wurtzite GaN in P63mc, Fe on Ga's site next to interstitial Be, charge 0, Cs symmetry, local vibrational mode: the highest of 4 found about its light atoms; r²SCAN; fraction of the mode's kinetic energy localized on the defect's Be atom 0.66; modal KE fraction (N neighbour, 1.60 Å from defect Be) 0.19; modal KE fraction (N neighbour, 1.62 Å from defect Be) 0.13; tilt of the defect Be atom's oscillation direction away from the c-axis 29 °
2H-AlN, complex of a lithium substitutional on aluminum and a boron substitutional on aluminum, charge -1, C1 symmetry, local vibrational mode: the only one found about its light atoms, mostly of atoms other than the defect's B and Li, in a phonon gap; r²SCAN (remark: further local modes may be missing); modal KE fraction (N neighbour, 1.95 Å from defect Li) 0.03
zinc-blende GaAs, complex of a nitrogen substitutional on arsenic and a copper substitutional on gallium, charge -2, C3v symmetry, local vibrational mode: the 2nd highest of 2; r²SCAN; fraction of the mode's kinetic energy localized on the defect's N atom 0.93; vibration angle of the defect's N atom from a ⟨111⟩ direction 0 °
hexagonal GeO$_{2}$, silicon substitutional on germanium, charge 0, C2 symmetry, local vibrational mode: the 4th highest of 10, mostly of atoms other than the defect's Si; r²SCAN (remark: may lie within the host's longitudinal optical band); fraction of the mode's kinetic energy on an O atom 1.63 Å from the defect's Si (larger fraction of 2 such atoms) 0.33; fractional contribution to the mode's kinetic energy from the smaller contributor of 2 oxygen atoms 1.63 Å from the defect's silicon 0.23; fraction of the mode's kinetic energy on an O atom 1.62 Å from the defect's Si (larger fraction of 2 such atoms) 0.22; fractional contribution to the mode's kinetic energy from the smaller contributor of 2 oxygen atoms 1.62 Å from the defect's silicon 0.17
4H-SiC, complex of a fluorine interstitial defect and a phosphorus substitutional on silicon, 4H polytype, charge 0, Cs symmetry, local vibrational mode: the highest of 2 found about its light atoms, mostly of atoms other than the defect's P and F, in a phonon gap; r²SCAN (remark: further local modes may be missing); squared amplitude of the normalised mass-weighted eigenvector on a C atom 1.85 Å from the defect P, larger of 2 such values 0.31; kinetic energy fraction of the mode localized on the smaller contributor of the 2 C neighbors at 1.85 Å from the defect P 0.20; mode KE fraction on one C (2.29 Å from defect F) 0.18; fraction of the mode's kinetic energy localized on the defect's P atom 0.07; mode KE fraction on one C (1.82 Å from defect P) 0.04
bixbyite Y$_{2}$O$_{3}$, complex of a hafnium substitutional on yttrium and an aluminum substitutional on yttrium, charge 0, C1 symmetry, local vibrational mode: the highest of 2 found about its light atoms, mainly a stretch of O-Al; r²SCAN; fraction of the mode's kinetic energy on an O atom 1.81 Å from the defect's Al (larger fraction of 2 such atoms) 0.54; fraction of the mode's kinetic energy localized on the defect's Al atom 0.24; fractional contribution to the mode's kinetic energy from the smaller contributor of 2 oxygen atoms 1.81 Å from the defect's aluminum 0.04; modal KE fraction (O neighbour, 1.88 Å from defect Al) 0.02; vibration angle of the defect's Al atom from a ⟨110⟩ direction 7 °
2H-WSe2 in P63/mmc, Cl on Se's site next to O on Se's site, 2H polytype, at the measured lattice, charge 0, Cs symmetry, local vibrational mode: the 2nd highest of 4; r²SCAN; fraction of the mode's kinetic energy localized on the defect's O atom 0.95; mode KE fraction on one W (2.06 Å from defect O) 0.03; tilt of the defect O atom's oscillation direction away from the c-axis 78 °
rutile TiO2 in P42/mnm, Mg on Ti's site next to interstitial H, charge -1, C1 symmetry, local vibrational mode: the 2nd highest of 2, a bend or wag of H across its bond to O; r²SCAN (remark: the perfect host has unstable modes in r2SCAN); fraction of the mode's kinetic energy localized on the defect's H atom 0.93; modal KE fraction (O neighbour, 0.97 Å from defect H) 0.03; tilt of the defect H atom's oscillation direction away from the c-axis 84 °
cubic InP in F$\bar{4}$3m, cubic, complex of an oxygen substitutional on phosphorus and a beryllium substitutional on indium, charge +2, Cs symmetry, local vibrational mode: the highest of 8 found about its light atoms, shared by the defect's Be and O; r²SCAN; fraction of the mode's kinetic energy localized on the defect's O atom 0.56; fraction of the mode's kinetic energy localized on the defect's Be atom 0.38; mode KE fraction on one P (1.60 Å from defect O) 0.06; vibration angle of the defect's O atom from a ⟨111⟩ direction 16 °
wurtzite ZnO, complex of a sodium substitutional on zinc and a nitrogen substitutional on oxygen, charge +4, C1 symmetry, local vibrational mode: the 3rd highest of 5 found about its light atoms; r²SCAN (remark: further local modes may be missing); modal KE fraction (O neighbour, 1.27 Å from defect N) 0.43; modal KE fraction (O neighbour, 1.25 Å from defect N) 0.41; fraction of the mode's kinetic energy localized on the defect's N atom 0.16
zinc-blende ZnSe in F$\bar{4}$3m, cubic, complex of a hydrogen interstitial defect and a zinc vacancy, charge -1, C3v symmetry, local vibrational mode: the 2nd highest of 2, a bend or wag of H across its bond to Se, 2-fold degenerate; r²SCAN; fraction of the mode's kinetic energy localized on the defect's H atom 0.96; mode KE fraction on one Se (1.48 Å from defect H) 0.02
monoclinic ZrO$_{2}$ in P2$_{1}$/c, monoclinic, complex of a titanium substitutional on zirconium and a carbon substitutional on oxygen, charge +4, at a 3-fold site of O, C1 symmetry, local vibrational mode: the highest of 2, mainly a stretch of O-C; r²SCAN (remark: the structure may be metastable in r2SCAN); fraction of the mode's kinetic energy localized on the defect's C atom 0.61; modal KE fraction (O neighbour, 1.26 Å from defect C) 0.38
cubic AlAs, complex of a silicon substitutional on aluminum and an oxygen substitutional on arsenic, charge 0, C3v symmetry, local vibrational mode: the 6th highest of 8, mostly of atoms other than the defect's O and Si, in a phonon gap; r²SCAN; highest single-atom kinetic energy fraction of the mode among 3 Al neighbors at 1.90 Å from the defect O atom 0.18; fractional contribution to the mode's kinetic energy from the 2nd largest contributor of 3 aluminum atoms 1.90 Å from the defect's oxygen 0.18; fraction of the mode's kinetic energy on an Al atom 1.90 Å from the defect's O (3rd largest fraction among 3 such atoms) 0.17; normalized kinetic energy distribution (KED) weight of the Al atom contributing most to the mode out of 3 nearby 0.04; modal KE fraction (nearby Al, 2nd highest value of 3) 0.04; mode kinetic energy fraction on the 3rd-largest contributor of 3 nearby Al atoms 0.03
diamond-cubic Ge, complex of substitutional nitrogen and substitutional carbon, at the measured lattice, charge 0, C3v symmetry, local vibrational mode: the 3rd highest of 3; r²SCAN (remark: the cell may be too small); fraction of the mode's kinetic energy localized on the defect's C atom 0.79; fraction of the mode's kinetic energy on a Ge atom 2.00 Å from the defect's C atom (largest fraction among 3 such atoms) 0.04; 2nd largest fractional contribution to the mode kinetic energy among the 3 Ge neighbours 2.00 Å away from the C of the defect 0.04; fraction of the mode's kinetic energy on a Ge atom 2.00 Å from the defect's C atom (3rd largest fraction among 3 such atoms) 0.04; fraction of the mode's kinetic energy localized on the defect's N atom 0.02; vibration angle of the defect's C atom from a ⟨111⟩ direction 0 °
CuAu-I ordered In$_{0.5}$Ga$_{0.5}$As, complex of a tellurium substitutional on arsenic and a carbon substitutional on arsenic, In and Ga in alternate (001) planes (the real alloy is mostly random), charge 0, Cs symmetry, local vibrational mode: the highest of 3, mainly a stretch of Ga-C; r²SCAN; fraction of the mode's kinetic energy localized on the defect's C atom 0.93; mode KE fraction on one Ga (2.02 Å from defect C) 0.06; tilt of the defect C atom's oscillation direction away from the c-axis 50 °
beta-Ga$_{2}$O$_{3}$, complex of an oxygen vacancy and a beryllium substitutional on gallium, charge -1, at a 6-fold site of Ga and a 3-fold site of O, C1 but nearly Cs symmetry, local vibrational mode: the 2nd highest of 2; r²SCAN; fraction of the mode's kinetic energy localized on the defect's Be atom 0.59; fraction of the mode's kinetic energy on an O atom 1.57 Å from the defect's Be (larger fraction of 2 such atoms) 0.10; fractional contribution to the mode's kinetic energy from the smaller contributor of 2 oxygen atoms 1.57 Å from the defect's beryllium 0.10; modal KE fraction (O neighbour, 1.60 Å from defect Be) 0.07
Mg1 O1 in Fm$\bar{3}$m, cubic, complex of a boron substitutional on magnesium and a boron substitutional on magnesium, charge -1, C2v symmetry, local vibrational mode: the 3rd highest of 5, shared by the defect's B and B; r²SCAN; fraction of the mode's kinetic energy on the other of the two defect B atoms 0.30; kinetic energy distribution (KED) fraction for one of the two B atoms in the defect 0.27; fraction of the mode's kinetic energy on an O atom 1.45 Å from the defect's B (larger fraction of 2 such atoms) 0.15; fractional contribution to the mode's kinetic energy from the smaller contributor of 2 oxygen atoms 1.45 Å from the defect's boron 0.13; fraction of the mode's kinetic energy on an O atom 1.51 Å from the defect's B (larger fraction of 2 such atoms) 0.04; fractional contribution to the mode's kinetic energy from the smaller contributor of 2 oxygen atoms 1.51 Å from the defect's boron 0.04
3C-GaP, complex of an oxygen substitutional on phosphorus and a magnesium substitutional on gallium, charge 0, C3v symmetry, local vibrational mode: the 2nd highest of 2, 2-fold degenerate, in a phonon gap; r²SCAN (remark: the cell may be too small); fraction of the mode's kinetic energy localized on the defect's O atom 0.59; fraction of the mode's kinetic energy localized on the defect's Mg atom 0.02
ferroelectric orthorhombic HfO$_{2}$, complex of interstitial oxygen and a silicon substitutional on hafnium, charge -2, at a 3-fold site of O, C1 symmetry, local vibrational mode: the 3rd highest of 3 found about its light atoms; r²SCAN (remark: may lie within the host's longitudinal optical band); fraction of the mode's kinetic energy localized on the defect's Si atom 0.23; modal KE fraction (O neighbour, 1.68 Å from defect Si) 0.18; modal KE fraction (O neighbour, 1.69 Å from defect Si) 0.14; fraction of the mode's kinetic energy on one O atom 2.44 Å from the defect O atom 0.08; fraction of the mode's kinetic energy on a nearby O atom 0.04; fraction of the mode's kinetic energy localized on the defect's O atom 0.03
bixbyite In$_{2}$O$_{3}$, complex of interstitial oxygen and a silicon substitutional on indium, charge +2, C1 symmetry, local vibrational mode: the 2nd highest of 5, mainly a stretch of O-Si; r²SCAN; modal KE fraction (O neighbour, 1.74 Å from defect Si) 0.64; fraction of the mode's kinetic energy localized on the defect's Si atom 0.22; modal KE fraction (O neighbour, 1.91 Å from defect Si) 0.03; modal KE fraction (O neighbour, 1.77 Å from defect Si) 0.02; vibration angle of the defect's Si atom from a ⟨110⟩ direction 18 °
2H-MoS$_{2}$ in P6$_{3}$/mmc, hexagonal, complex of a hydrogen interstitial defect and a rhenium substitutional on molybdenum, 2H polytype, at the measured lattice, charge 0, Cs symmetry, local vibrational mode: the 2nd highest of 3, a bend or wag of H across its bond to S; r²SCAN; fraction of the mode's kinetic energy localized on the defect's H atom 0.98; tilt of the defect H atom's oscillation direction away from the c-axis 35 °